Relaxed structures from a DFT study of Ag on Ga's site in Ga3AlAs4 (P-43m)

They can include metastable forms and reference structures, such as a clean host or a free molecule. Learned potentials proposed many of the starting structures, and made any amorphous part.

A periodic cell (AgAl6As24Ga17, charge +1, net moment 3 μB), relaxed in HSE06:
48
Lattice="-5.6712 -5.6712 5.6712 -5.6712 5.6712 5.6712 -5.6712 0 -11.3425" pbc="T T T"
As -9.934 -1.426 -7.075
As -9.937 4.256 -7.073
As -7.171 1.339 -7.004
Ga -8.479 -2.816 -5.68
Al -11.32 0.017 -5.675
Al -5.629 -0.009 -5.649
Ga -8.532 2.852 -5.644
As -9.848 -4.322 -4.311
As -7.075 -1.417 -4.247
As -9.932 1.415 -4.233
As -12.765 4.246 -4.246
Ga -8.474 0.021 -2.851
Ag -11.345 -2.84 -2.819
Ga -14.206 0.02 -2.804
Ga -2.835 -0.014 -2.828
Ga -11.342 2.842 -2.825
As -4.253 -1.415 -1.401
As -12.752 1.417 -1.417
As -7.076 1.425 -1.407
As -9.917 4.247 -1.407
As -9.846 -1.35 -1.342
Ga -8.479 -2.86 0.026
Al -11.361 0.018 0.022
Al -5.675 -0.004 0.005
Al -0.04 -0.006 0
Ga -8.501 2.831 0.008
As -9.913 -4.251 1.434
As -12.75 -1.425 1.423
As -7.084 -1.409 1.434
As -9.918 1.42 1.428
As -4.267 1.414 1.423
As -7.086 4.253 1.422
Ga -11.33 -2.837 2.843
Ga -5.68 -2.84 2.845
Ga -8.504 0.002 2.844
Ga -2.855 -0.02 2.817
Ga -5.678 2.836 2.836
Ga -14.156 -0.018 2.871
Ga -11.332 2.834 2.853
As -7.098 -4.253 4.254
As -9.927 -1.408 4.255
As -12.741 1.414 4.266
As -7.09 1.419 4.262
Ga -8.53 -2.859 5.66
Al -11.338 -0.005 5.685
Ga -8.51 2.83 5.68
As -7.164 -1.352 7.033
As -9.934 1.424 7.095

A periodic cell (AgAl6As24Ga17, net moment 2 μB), relaxed in HSE06:
48
Lattice="-5.6712 -5.6712 5.6712 -5.6712 5.6712 5.6712 -5.6712 0 -11.3425" pbc="T T T"
As -7.08 -1.389 -9.914
Ga -8.517 0.005 -8.484
As -9.926 -1.436 -7.082
As -7.191 1.416 -7.01
Al -11.324 -5.648 -5.662
Ga -8.454 -2.855 -5.715
Al -11.327 -0.012 -5.664
Al -5.683 0.022 -5.679
Ga -8.557 2.821 -5.629
As -9.822 -4.253 -4.325
As -7.076 -1.425 -4.266
As -4.242 1.41 -4.256
As -9.951 1.41 -4.222
Ga -8.481 0 -2.853
Ag -11.34 -2.915 -2.835
Ga -5.672 -2.832 -2.831
Ga -2.831 -0.009 -2.836
Ga -11.341 2.849 -2.836
As -9.857 -1.378 -1.375
As -4.25 -1.42 -1.413
As -12.73 1.41 -1.449
As -7.082 1.428 -1.423
As -9.929 4.281 -1.429
Ga -8.482 -2.856 0.008
Al -11.355 -0.009 -0.003
Al -5.673 0.001 -0.004
Ga -8.515 2.849 -0.017
As -12.754 -1.437 1.414
As -7.086 -1.407 1.424
As -9.925 1.422 1.409
As -4.261 1.406 1.416
As -7.085 4.248 1.416
Ga -11.326 -2.84 2.824
Ga -5.681 -2.837 2.845
Ga -14.163 0.003 2.811
Ga -8.506 0.014 2.836
Ga -5.663 2.835 2.831
As -9.926 -1.407 4.247
As -7.091 -4.258 4.256
As -12.746 1.407 4.252
As -7.082 1.419 4.264
As -4.264 4.248 4.265
Ga -8.526 -2.853 5.66
Al -11.339 0.001 5.676
Ga -8.493 2.849 5.686
As -7.157 -1.381 7.054
As -9.929 1.431 7.092
Ga -8.531 0.005 8.521

A periodic cell (AgAl6As24Ga17, charge -1, net moment 1 μB), relaxed in HSE06:
48
Lattice="-5.6712 -5.6712 5.6712 -5.6712 5.6712 5.6712 -5.6712 0 -11.3425" pbc="T T T"
As -7.085 -1.404 -9.919
Ga -8.523 -0.043 -8.447
As -7.135 1.353 -7.063
Ga -8.515 -2.886 -5.654
Al -5.719 -0.019 -5.675
Ga -8.495 2.781 -5.69
As -9.866 -4.315 -4.271
As -4.247 1.395 -4.282
As -7.093 -1.445 -4.237
As -9.932 1.433 -4.247
Ag -11.342 -2.854 -2.841
Ga -5.688 -2.837 -2.808
Ga -8.472 0.039 -2.848
Ga -2.832 0.002 -2.834
Ga -11.342 2.835 -2.835
As -4.252 -1.415 -1.408
As -9.885 -1.311 -1.419
As -12.753 1.432 -1.426
As -7.052 1.449 -1.423
As -9.926 4.266 -1.42
Ga -8.534 -2.829 -0.046
Al -16.964 -0.013 0.011
Al -11.344 0.019 -0.004
Al -5.669 0.009 0.003
Ga -8.514 2.841 -0.012
As -12.721 -1.458 1.389
As -7.106 -1.413 1.406
As -9.933 1.436 1.433
As -4.232 1.39 1.422
As -7.085 4.257 1.408
Ga -11.294 -2.835 2.815
Ga -14.155 -0.046 2.78
Ga -8.504 0.015 2.836
Ga -5.646 2.839 2.805
Ga -5.717 -2.834 2.856
As -12.772 1.388 4.249
As -7.074 1.443 4.232
As -4.243 4.232 4.242
As -7.092 -4.273 4.286
As -4.294 -1.455 4.284
As -9.908 -1.413 4.262
Ga -8.473 -2.817 5.718
Al -11.34 0.008 5.67
Al -5.674 0.024 5.673
Ga -8.495 2.841 5.681
As -7.118 -1.306 7.093
As -9.96 1.453 7.094
Ga -8.539 0.039 8.51

A periodic cell (AgAl6As24Ga17, charge -2), relaxed in HSE06:
48
Lattice="-5.6712 -5.6712 5.6712 -5.6712 5.6712 5.6712 -5.6712 0 -11.3425" pbc="T T T"
As -7.082 -1.407 -9.917
Ga -8.51 -0.017 -8.446
As -9.938 -1.442 -7.055
As -7.112 1.362 -7.052
Ga -8.507 -2.897 -5.653
Al -5.72 -0.022 -5.659
Ga -8.503 2.773 -5.691
As -9.896 -4.309 -4.289
As -4.252 1.407 -4.267
As -7.1 -1.441 -4.22
As -9.932 1.409 -4.239
Ag -11.338 -2.835 -2.837
Ga -5.685 -2.834 -2.803
Ga -8.511 -0.003 -2.788
Ga -2.834 0.01 -2.836
Ga -11.34 2.822 -2.835
As -7.111 -4.259 -1.413
As -9.891 -1.372 -1.37
As -4.257 -1.404 -1.404
As -12.749 1.409 -1.433
As -7.062 1.443 -1.417
As -9.927 4.265 -1.423
Ga -8.517 -2.791 -0.001
Al -16.961 -0.023 -0.009
Al -11.306 0.007 -0.003
Al -5.667 0.018 0.018
Ga -8.512 2.849 -0.01
As -12.743 -1.443 1.384
As -7.077 -1.411 1.442
As -9.932 1.449 1.437
As -4.225 1.413 1.414
As -7.082 4.268 1.406
Ga -11.333 -2.829 2.808
Ga -14.171 -0.017 2.774
Ga -8.505 0.023 2.836
Ga -5.655 2.837 2.803
Ga -5.677 -2.829 2.864
As -9.933 -1.41 4.231
As -7.077 1.449 4.234
As -4.239 4.23 4.221
As -7.086 -4.266 4.267
Ga -8.492 -2.79 5.67
Al -11.343 0.017 5.656
Al -5.704 0.006 5.676
Ga -8.497 2.849 5.681
As -7.117 -1.374 7.042
As -9.947 1.443 7.089
Ga -8.498 -0.004 8.457

A periodic cell (AgAl6As24Ga17, charge +2), relaxed in HSE06:
48
Lattice="-5.6712 -5.6712 5.6712 -5.6712 5.6712 5.6712 -5.6712 0 -11.3425" pbc="T T T"
As -7.262 1.487 -6.97
Ga -8.405 -2.814 -5.794
Al -11.306 -0.039 -5.674
Al -5.672 0.05 -5.699
Ga -8.626 2.868 -5.572
As -9.773 -4.181 -4.384
As -7.069 -1.418 -4.298
As -9.988 1.396 -4.21
As -4.259 1.4 -4.242
Ga -8.5 -0.031 -2.896
Ag -11.349 -3.03 -2.844
Ga -2.845 -0.037 -2.844
Ga -5.681 2.807 -2.838
Ga -11.352 2.869 -2.845
As -12.716 1.393 -1.485
As -9.865 -1.414 -1.373
As -4.264 -1.439 -1.427
As -7.125 1.399 -1.434
As -9.943 4.296 -1.437
Ga -8.486 -2.916 0.018
Al -11.396 -0.032 -0.009
Al -5.691 -0.019 -0.028
Ga -8.531 2.841 -0.033
As -12.778 -1.427 1.436
As -7.1 -1.413 1.404
As -1.42 -1.375 1.418
As -9.926 1.395 1.384
As -4.297 1.396 1.4
As -7.098 4.228 1.415
Ga -5.683 -2.86 2.818
Ga -14.18 0.03 2.834
Ga -8.518 -0.01 2.827
Ga -2.848 0.031 2.821
Ga -11.347 2.823 2.817
Ga -5.686 2.818 2.836
As -7.102 -4.267 4.227
As -9.94 -1.414 4.247
As -4.253 -1.43 4.222
As -12.735 1.401 4.252
As -7.102 1.39 4.275
As -4.297 4.257 4.278
Ga -8.55 -2.913 5.631
Al -5.69 -5.62 5.681
Al -11.349 -0.02 5.682
Ga -8.501 2.841 5.683
As -7.177 -1.42 7.035
As -9.917 1.406 7.08
Ga -8.54 -0.025 8.539

A periodic cell (AgAl6As24Ga17, charge +4), relaxed in HSE06:
48
Lattice="-5.6712 -5.6712 5.6712 -5.6712 5.6712 5.6712 -5.6712 0 -11.3425" pbc="T T T"
As -7.225 1.363 -7.002
Ga -8.461 -2.771 -5.717
Al -11.308 0.004 -5.686
Al -5.591 0.028 -5.67
Ga -8.572 2.891 -5.623
As -9.83 -4.283 -4.323
As -7.068 -1.397 -4.28
As -9.955 1.405 -4.231
Ga -8.464 0.023 -2.89
Ag -11.356 -2.813 -2.818
Ga -2.84 -0.024 -2.836
Ga -5.675 2.822 -2.818
Ga -11.355 2.858 -2.831
As -4.254 -1.412 -1.421
As -12.758 1.408 -1.429
As -7.103 1.423 -1.405
As -9.928 4.248 -1.413
As -9.809 -1.369 -1.329
Ga -8.452 -2.909 0.045
Al -11.398 0.005 0.018
Al -5.684 -0.016 -0.021
Al -0.095 0.027 0.003
Ga -8.509 2.831 0.002
As -9.918 -4.236 1.449
As -12.774 -1.418 1.437
As -7.082 -1.391 1.421
As -1.435 -1.425 1.416
As -9.905 1.402 1.407
As -4.31 1.429 1.421
As -7.101 4.251 1.427
Ga -5.679 -2.852 2.809
Ga -8.513 -0.018 2.835
Ga -2.866 -0.003 2.758
Ga -11.319 2.828 2.824
Ga -5.713 2.832 2.848
Ga -14.171 0 2.909
As -7.106 -4.232 4.227
As -9.95 -1.393 4.245
As -4.267 -1.419 4.243
As -12.72 1.426 4.252
As -7.118 1.399 4.268
As -4.292 4.272 4.286
Ga -8.575 -2.904 5.62
Al -11.354 -0.023 5.69
Ga -8.521 2.825 5.664
As -7.216 -1.38 7.01
As -9.931 1.418 7.069
Ga -8.562 0.018 8.557

A periodic cell (AgAl6As24Ga17, charge +3, net moment 1 μB), relaxed in HSE06:
48
Lattice="-5.6712 -5.6712 5.6712 -5.6712 5.6712 5.6712 -5.6712 0 -11.3425" pbc="T T T"
As -7.237 1.4 -6.993
Ga -8.443 -2.795 -5.752
Al -11.307 -0.015 -5.687
Al -5.622 0.022 -5.686
Ga -8.589 2.879 -5.613
As -9.807 -4.261 -4.356
As -7.071 -1.412 -4.292
As -9.965 1.401 -4.232
As -4.253 1.412 -4.237
Ga -8.483 -0.007 -2.899
Ag -11.353 -2.882 -2.839
Ga -2.843 -0.035 -2.845
Ga -5.678 2.808 -2.833
Ga -11.354 2.855 -2.844
As -12.743 1.402 -1.457
As -4.26 -1.432 -1.431
As -7.111 1.403 -1.423
As -9.933 4.258 -1.43
As -9.832 -1.381 -1.34
Ga -8.47 -2.918 0.026
Al -11.397 -0.009 0.003
Al -5.687 -0.027 -0.028
Al -0.066 0.022 -0.004
Ga -8.518 2.828 -0.02
As -12.771 -1.426 1.43
As -7.094 -1.408 1.41
As -1.429 -1.412 1.411
As -9.916 1.397 1.394
As -4.306 1.405 1.403
As -7.099 4.233 1.417
Ga -5.683 -2.862 2.809
Ga -8.518 -0.019 2.827
Ga -2.86 0 2.777
Ga -11.334 2.823 2.818
Ga -5.698 2.82 2.836
Ga -14.17 -0.001 2.874
As -7.104 -4.256 4.221
As -9.946 -1.411 4.242
As -4.264 -1.427 4.228
As -12.728 1.407 4.247
As -7.113 1.393 4.265
As -4.294 4.261 4.274
Ga -8.562 -2.917 5.621
Al -11.353 -0.027 5.68
Ga -8.515 2.827 5.669
As -7.208 -1.388 7.004
As -9.928 1.406 7.069
Ga -8.552 -0.003 8.543

A periodic cell (AgAl6As24Ga17), relaxed in HSE06:
48
Lattice="-5.6712 -5.6712 5.6712 -5.6712 5.6712 5.6712 -5.6712 0 -11.3425" pbc="T T T"
As -7.074 -1.37 -9.893
Ga -8.502 0.068 -8.488
As -9.881 -1.414 -7.078
As -7.193 1.494 -6.978
Al -11.346 -5.606 -5.65
Ga -8.396 -2.84 -5.743
Al -11.355 -0.059 -5.655
Al -5.664 0.063 -5.671
Ga -8.614 2.837 -5.588
As -9.819 -4.173 -4.343
As -7.055 -1.41 -4.267
As -9.978 1.364 -4.198
As -4.236 1.417 -4.222
Ga -5.711 2.825 -2.854
Ag -11.34 -2.829 -2.824
Ga -14.169 -0.062 -2.839
Ga -8.515 -0.063 -2.821
Ga -2.832 -0.024 -2.822
Ga -11.34 2.851 -2.826
As -12.704 1.362 -1.459
As -4.246 -1.426 -1.391
As -7.107 1.4 -1.419
As -9.935 4.303 -1.429
As -9.819 -1.49 -1.298
Al -11.328 -0.058 0.004
Al -5.681 -0.006 0.013
Ga -8.522 2.85 -0.023
Ga -8.42 -2.857 0.098
As -12.802 -1.414 1.428
As -9.919 1.41 1.405
As -4.279 1.426 1.412
As -7.096 4.244 1.414
As -7.045 -1.414 1.477
Ga -8.508 0.006 2.847
Ga -14.18 0.071 2.835
Ga -11.32 2.836 2.84
Ga -5.691 2.834 2.85
Ga -5.628 -2.842 2.868
As -7.098 -4.248 4.244
As -9.971 -1.417 4.216
As -12.732 1.426 4.278
As -7.091 1.41 4.286
As -4.289 4.264 4.283
Ga -8.59 -2.857 5.593
Al -11.333 -0.005 5.681
Ga -8.488 2.851 5.71
As -7.192 -1.493 6.993
As -9.903 1.403 7.108

A periodic cell (AgAl6As24Ga17), relaxed in HSE06:
48
Lattice="-5.6712 -5.6712 5.6712 -5.6712 5.6712 5.6712 -5.6712 0 -11.3425" pbc="T T T"
As -7.075 -1.384 -9.899
Ga -8.521 0.015 -8.483
As -9.913 -1.433 -7.065
As -7.201 1.442 -7.016
Ga -8.431 -2.844 -5.702
Al -11.333 -0.03 -5.65
Al -5.679 0.047 -5.688
Al -11.332 -5.622 -5.635
Ga -8.58 2.833 -5.62
As -9.812 -4.229 -4.303
As -7.052 -1.411 -4.265
As -9.959 1.393 -4.212
As -4.247 1.409 -4.241
Ga -8.477 -0.008 -2.851
Ag -11.341 -2.874 -2.826
Ga -2.833 -0.016 -2.829
Ga -11.341 2.847 -2.825
Ga -5.676 2.832 -2.847
As -4.248 -1.427 -1.4
As -12.724 1.393 -1.442
As -7.086 1.421 -1.417
As -9.932 4.288 -1.424
As -9.816 -1.393 -1.345
Ga -8.459 -2.868 0.043
Al -11.35 -0.027 0.001
Al -5.678 -0.005 0.003
Ga -8.524 2.843 -0.013
As -12.768 -1.433 1.416
As -7.072 -1.416 1.443
As -9.926 1.408 1.415
As -4.276 1.404 1.423
As -7.089 4.242 1.417
Ga -14.159 0.016 2.828
Ga -8.505 0.002 2.845
Ga -11.336 2.833 2.846
Ga -5.676 2.833 2.847
Ga -5.664 -2.837 2.865
As -9.941 -1.416 4.246
As -7.093 -4.259 4.26
As -12.736 1.404 4.269
As -7.084 1.406 4.277
As -4.288 4.263 4.284
Ga -8.553 -2.866 5.647
Al -11.333 -0.004 5.688
Ga -8.487 2.845 5.701
As -7.197 -1.397 7.04
As -9.925 1.425 7.105
Ga -8.536 -0.006 8.534

A periodic cell (AgAl6As24Ga17, charge +1, net moment 1 μB), relaxed in HSE06:
48
Lattice="-5.6712 -5.6712 5.6712 -5.6712 5.6712 5.6712 -5.6712 0 -11.3425" pbc="T T T"
As -7.256 1.449 -6.961
Ga -8.412 -2.821 -5.774
Al -11.334 -0.038 -5.674
Al -5.662 0.042 -5.688
Ga -8.623 2.868 -5.587
As -9.796 -4.208 -4.382
As -7.07 -1.414 -4.288
As -9.983 1.385 -4.217
As -4.252 1.408 -4.245
Ga -8.511 -0.038 -2.871
Ag -11.357 -3.012 -2.838
Ga -2.843 -0.028 -2.844
Ga -5.69 2.815 -2.848
Ga -11.351 2.863 -2.846
As -12.718 1.386 -1.477
As -9.872 -1.442 -1.363
As -4.258 -1.431 -1.418
As -7.118 1.398 -1.437
As -9.938 4.29 -1.442
Ga -8.47 -2.886 0.031
Al -11.373 -0.032 -0.01
Al -5.693 -0.014 -0.021
Ga -8.53 2.839 -0.032
As -12.78 -1.423 1.425
As -7.085 -1.417 1.419
As -1.418 -1.382 1.416
As -9.931 1.399 1.389
As -4.294 1.405 1.395
As -7.103 4.235 1.403
Ga -5.67 -2.851 2.828
Ga -14.176 0.037 2.827
Ga -8.518 -0.006 2.827
Ga -2.855 0.032 2.817
Ga -11.337 2.828 2.824
Ga -5.696 2.822 2.829
As -7.103 -4.262 4.23
As -9.952 -1.416 4.234
As -4.249 -1.425 4.237
As -12.74 1.409 4.254
As -7.101 1.395 4.267
As -4.299 4.256 4.262
Ga -8.562 -2.887 5.616
Al -5.687 -5.625 5.669
Al -11.346 -0.012 5.675
Ga -8.503 2.839 5.681
As -7.174 -1.444 7.025
As -9.919 1.403 7.086
Ga -8.527 -0.032 8.521

A periodic cell (AgAl6As24Ga17, charge +2), relaxed in DD-RSH-CAM:
48
Lattice="-5.6712 -5.6712 5.6712 -5.6712 5.6712 5.6712 -5.6712 0 -11.3425" pbc="T T T"
As -7.257 1.483 -6.957
Ga -8.403 -2.812 -5.798
Al -11.305 -0.038 -5.677
Al -5.672 0.05 -5.696
Ga -8.628 2.87 -5.569
As -9.778 -4.184 -4.397
As -7.065 -1.417 -4.3
As -9.992 1.391 -4.21
As -4.261 1.397 -4.243
Ga -8.503 -0.037 -2.895
Ag -11.349 -3.027 -2.843
Ga -2.845 -0.039 -2.844
Ga -5.681 2.805 -2.836
Ga -11.352 2.872 -2.845
As -12.711 1.387 -1.485
As -9.87 -1.409 -1.361
As -4.267 -1.438 -1.424
As -7.124 1.394 -1.431
As -9.945 4.302 -1.436
Ga -8.486 -2.917 0.019
Al -11.396 -0.03 -0.006
Al -5.691 -0.019 -0.029
Ga -8.533 2.842 -0.036
As -12.776 -1.422 1.438
As -7.097 -1.41 1.402
As -1.417 -1.369 1.417
As -9.927 1.394 1.382
As -4.301 1.393 1.397
As -7.095 4.229 1.412
Ga -5.682 -2.861 2.816
Ga -14.184 0.036 2.831
Ga -8.518 -0.01 2.828
Ga -2.845 0.037 2.824
Ga -11.346 2.821 2.818
Ga -5.686 2.816 2.836
As -7.1 -4.27 4.227
As -4.256 -1.426 4.221
As -9.944 -1.411 4.25
As -12.732 1.397 4.255
As -7.1 1.388 4.279
As -4.302 4.259 4.28
Ga -8.55 -2.914 5.63
Al -5.691 -5.619 5.678
Al -11.349 -0.021 5.683
Ga -8.499 2.842 5.685
As -7.171 -1.415 7.023
As -9.917 1.402 7.077
Ga -8.536 -0.031 8.537

A periodic cell (AgAl6As24Ga17, charge +1, net moment 3 μB), relaxed in DD-RSH-CAM:
48
Lattice="-5.6712 -5.6712 5.6712 -5.6712 5.6712 5.6712 -5.6712 0 -11.3425" pbc="T T T"
As -9.936 -1.422 -7.073
As -9.94 4.259 -7.071
As -7.168 1.333 -6.997
Ga -8.48 -2.816 -5.68
Al -11.319 0.019 -5.675
Al -5.628 -0.009 -5.648
Ga -8.531 2.852 -5.645
As -9.851 -4.328 -4.317
As -7.072 -1.414 -4.249
As -9.934 1.413 -4.236
As -12.762 4.247 -4.248
Ga -8.476 0.02 -2.851
Ag -11.345 -2.841 -2.819
Ga -14.204 0.019 -2.804
Ga -2.835 -0.013 -2.828
Ga -11.342 2.842 -2.825
As -4.255 -1.412 -1.399
As -12.75 1.415 -1.414
As -7.074 1.422 -1.405
As -9.92 4.249 -1.405
As -9.849 -1.344 -1.335
Ga -8.48 -2.861 0.025
Al -11.363 0.019 0.024
Al -5.676 -0.004 0.005
Al -0.042 -0.006 0
Ga -8.501 2.831 0.007
As -9.916 -4.253 1.432
As -12.748 -1.422 1.421
As -7.082 -1.406 1.43
As -9.92 1.418 1.426
As -4.271 1.411 1.42
As -7.084 4.256 1.419
Ga -11.33 -2.837 2.844
Ga -5.679 -2.84 2.844
Ga -8.504 0.002 2.844
Ga -2.854 -0.019 2.816
Ga -5.678 2.836 2.836
Ga -14.157 -0.017 2.872
Ga -11.331 2.835 2.853
As -7.096 -4.255 4.256
As -9.93 -1.405 4.259
As -12.738 1.411 4.269
As -7.087 1.417 4.264
Ga -8.529 -2.859 5.661
Al -11.338 -0.005 5.686
Ga -8.51 2.829 5.68
As -7.16 -1.346 7.027
As -9.936 1.421 7.093

A periodic cell (AgAl6As24Ga17, net moment 2 μB), relaxed in DD-RSH-CAM:
48
Lattice="-5.6712 -5.6712 5.6712 -5.6712 5.6712 5.6712 -5.6712 0 -11.3425" pbc="T T T"
As -7.079 -1.383 -9.917
Ga -8.513 0.007 -8.479
As -7.186 1.419 -7.003
Al -11.322 -5.646 -5.659
Ga -8.451 -2.848 -5.714
Al -11.319 -0.008 -5.67
Al -5.684 0.023 -5.682
Ga -8.56 2.83 -5.63
As -9.827 -4.251 -4.334
As -7.064 -1.423 -4.266
As -4.247 1.4 -4.257
As -9.956 1.411 -4.225
Ga -8.482 0.001 -2.862
Ag -11.339 -2.908 -2.835
Ga -2.832 -0.014 -2.835
Ga -11.34 2.856 -2.835
As -9.856 -1.358 -1.358
As -4.254 -1.421 -1.407
As -12.724 1.41 -1.448
As -7.08 1.421 -1.423
As -9.928 4.29 -1.426
Ga -8.489 -2.864 0.006
Al -11.362 -0.003 0.004
Al -5.676 -0.001 -0.006
Ga -8.516 2.847 -0.021
As -12.749 -1.437 1.414
As -7.086 -1.409 1.417
As -9.925 1.417 1.407
As -4.264 1.397 1.413
As -7.082 4.249 1.409
Ga -11.324 -2.842 2.825
Ga -5.684 -2.839 2.845
Ga -14.166 0.008 2.804
Ga -8.505 0.008 2.836
Ga -11.341 2.832 2.844
Ga -5.667 2.829 2.828
As -7.087 -4.268 4.258
As -9.926 -1.41 4.254
As -4.259 -1.436 4.26
As -12.745 1.398 4.257
As -7.082 1.413 4.266
As -4.277 4.25 4.264
Ga -8.521 -2.862 5.663
Al -11.336 0 5.677
Ga -8.492 2.847 5.689
As -7.158 -1.362 7.039
As -9.931 1.425 7.092
Ga -8.531 0.005 8.529

A periodic cell (AgAl6As24Ga17, charge -1, net moment 1 μB), relaxed in DD-RSH-CAM:
48
Lattice="-5.6712 -5.6712 5.6712 -5.6712 5.6712 5.6712 -5.6712 0 -11.3425" pbc="T T T"
As -7.083 -1.4 -9.922
Ga -8.52 -0.041 -8.444
As -7.125 1.352 -7.059
Ga -8.518 -2.886 -5.654
Al -5.72 -0.021 -5.672
Ga -8.492 2.781 -5.691
As -9.874 -4.316 -4.275
As -9.935 1.433 -4.25
As -4.249 1.389 -4.285
As -7.091 -1.447 -4.239
Ga -8.473 0.038 -2.85
Ag -11.342 -2.846 -2.841
Ga -5.689 -2.839 -2.805
Ga -2.832 0.001 -2.834
Ga -11.342 2.838 -2.835
As -4.255 -1.413 -1.405
As -9.887 -1.301 -1.408
As -12.751 1.432 -1.424
As -7.051 1.446 -1.42
As -9.928 4.27 -1.418
Ga -8.536 -2.832 -0.047
Al -16.963 -0.016 0.009
Al -11.348 0.023 0
Al -5.669 0.008 0.002
Ga -8.515 2.841 -0.012
As -12.718 -1.457 1.389
As -7.105 -1.411 1.401
As -9.934 1.435 1.432
As -4.232 1.385 1.419
As -7.083 4.259 1.405
Ga -11.292 -2.837 2.816
Ga -14.158 -0.045 2.778
Ga -8.504 0.014 2.836
Ga -5.644 2.837 2.803
Ga -5.719 -2.836 2.855
As -7.073 1.442 4.233
As -4.245 4.231 4.243
As -7.09 -4.278 4.289
As -4.297 -1.454 4.284
As -9.909 -1.411 4.267
As -12.771 1.382 4.252
Ga -8.471 -2.819 5.718
Al -11.34 0.008 5.671
Al -5.671 0.027 5.669
Ga -8.494 2.842 5.682
As -7.115 -1.297 7.083
As -9.962 1.45 7.091
Ga -8.539 0.038 8.512

A periodic cell (AgAl6As24Ga17, charge -2), relaxed in DD-RSH-CAM:
48
Lattice="-5.6712 -5.6712 5.6712 -5.6712 5.6712 5.6712 -5.6712 0 -11.3425" pbc="T T T"
As -7.075 -1.397 -9.924
Ga -8.506 -0.021 -8.441
As -9.945 -1.441 -7.049
As -7.107 1.357 -7.048
Ga -8.507 -2.901 -5.657
Al -5.729 -0.025 -5.656
Ga -8.502 2.769 -5.688
As -9.901 -4.313 -4.294
As -4.247 1.397 -4.284
As -7.103 -1.446 -4.221
As -9.941 1.404 -4.243
Ag -11.339 -2.835 -2.837
Ga -5.692 -2.831 -2.791
Ga -8.511 0 -2.791
Ga -2.834 0.009 -2.836
Ga -11.341 2.826 -2.835
As -7.119 -4.269 -1.408
As -9.892 -1.365 -1.368
As -4.253 -1.404 -1.396
As -12.737 1.403 -1.428
As -7.054 1.445 -1.421
As -9.936 4.275 -1.418
Ga -8.512 -2.782 -0.002
Al -16.953 -0.024 -0.013
Al -11.3 0.007 0.001
Al -5.666 0.02 0.013
Ga -8.519 2.843 -0.015
As -12.736 -1.443 1.379
As -7.067 -1.404 1.442
As -4.22 1.402 1.409
As -9.941 1.454 1.446
As -7.086 4.267 1.396
Ga -11.322 -2.833 2.798
Ga -14.175 -0.021 2.77
Ga -8.505 0.024 2.837
Ga -5.646 2.841 2.791
Ga -5.687 -2.833 2.874
As -9.944 -1.403 4.232
As -7.068 1.456 4.225
As -4.235 4.227 4.223
As -7.091 -4.274 4.284
Ga -8.498 -2.783 5.671
Al -11.345 0.02 5.66
Al -5.71 0.009 5.671
Ga -8.492 2.843 5.685
As -7.115 -1.366 7.039
As -9.954 1.444 7.093
Ga -8.497 -0.001 8.461

A periodic cell (AgAl6As24Ga17, charge +4), relaxed in DD-RSH-CAM:
48
Lattice="-5.6712 -5.6712 5.6712 -5.6712 5.6712 5.6712 -5.6712 0 -11.3425" pbc="T T T"
As -7.221 1.354 -6.991
Ga -8.461 -2.772 -5.717
Al -11.307 0.005 -5.687
Al -5.588 0.028 -5.669
Ga -8.573 2.89 -5.623
As -9.834 -4.291 -4.333
As -7.063 -1.393 -4.284
As -9.958 1.401 -4.232
Ga -8.466 0.019 -2.889
Ag -11.356 -2.813 -2.817
Ga -2.84 -0.022 -2.837
Ga -5.677 2.823 -2.815
Ga -11.355 2.857 -2.83
As -4.255 -1.408 -1.418
As -12.756 1.404 -1.427
As -7.102 1.418 -1.402
As -9.931 4.25 -1.411
As -9.813 -1.361 -1.317
Ga -8.452 -2.91 0.044
Al -11.399 0.007 0.02
Al -5.684 -0.016 -0.022
Al -0.099 0.028 0.002
Ga -8.51 2.832 0.001
As -9.921 -4.236 1.448
As -12.772 -1.415 1.436
As -7.08 -1.387 1.417
As -1.432 -1.423 1.414
As -9.906 1.4 1.404
As -4.315 1.426 1.418
As -7.099 4.254 1.425
Ga -5.677 -2.851 2.805
Ga -8.514 -0.02 2.835
Ga -2.864 -0.001 2.758
Ga -11.318 2.829 2.823
Ga -5.714 2.832 2.85
Ga -14.173 0.003 2.909
As -7.102 -4.232 4.228
As -9.953 -1.39 4.249
As -4.269 -1.416 4.243
As -12.715 1.422 4.253
As -7.116 1.396 4.271
As -4.297 4.276 4.291
Ga -8.575 -2.905 5.62
Al -11.354 -0.023 5.691
Ga -8.52 2.825 5.664
As -7.213 -1.374 6.999
As -9.932 1.412 7.065
Ga -8.56 0.014 8.556

A periodic cell (AgAl6As24Ga17, charge +3, net moment 1 μB), relaxed in DD-RSH-CAM:
48
Lattice="-5.6712 -5.6712 5.6712 -5.6712 5.6712 5.6712 -5.6712 0 -11.3425" pbc="T T T"
As -7.233 1.392 -6.983
Ga -8.444 -2.795 -5.753
Al -11.306 -0.014 -5.69
Al -5.62 0.022 -5.684
Ga -8.589 2.879 -5.613
As -9.811 -4.267 -4.366
As -7.067 -1.409 -4.296
As -9.968 1.397 -4.234
As -4.255 1.41 -4.238
Ga -8.486 -0.011 -2.898
Ag -11.353 -2.879 -2.838
Ga -2.843 -0.036 -2.845
Ga -5.679 2.807 -2.831
Ga -11.354 2.856 -2.844
As -12.741 1.398 -1.455
As -4.262 -1.429 -1.428
As -7.11 1.398 -1.42
As -9.935 4.262 -1.428
As -9.834 -1.374 -1.329
Ga -8.47 -2.92 0.026
Al -11.398 -0.008 0.005
Al -5.687 -0.027 -0.029
Al -0.068 0.023 -0.005
Ga -8.518 2.828 -0.021
As -12.769 -1.423 1.43
As -7.091 -1.405 1.406
As -1.427 -1.409 1.409
As -9.916 1.395 1.392
As -4.311 1.402 1.4
As -7.096 4.235 1.415
Ga -5.682 -2.862 2.806
Ga -8.518 -0.021 2.827
Ga -2.858 0.003 2.778
Ga -11.334 2.822 2.817
Ga -5.699 2.819 2.837
Ga -14.173 0.003 2.872
As -7.102 -4.257 4.222
As -9.949 -1.408 4.246
As -4.267 -1.424 4.228
As -12.723 1.404 4.25
As -7.111 1.39 4.267
As -4.298 4.264 4.277
Ga -8.562 -2.918 5.621
Al -11.353 -0.028 5.682
Ga -8.514 2.827 5.669
As -7.204 -1.382 6.992
As -9.929 1.402 7.066
Ga -8.549 -0.007 8.541
